Calculated properties

Calculations on H interstitial defect in a low-density amorphous InGaZnO4 network (5.24 g cm⁻³) (site-averaged value) with HSE06 (relaxed in HSE06) (remark: a learned potential made the glass; not checked against measurements; in r2SCAN it would probably ionise first at some sites; a larger cell would probably lower r2SCAN's barrier at some sites) yield a lowest single-hop barrier (charge -1, from H on metal to a hydroxyl) of 1.16 eV.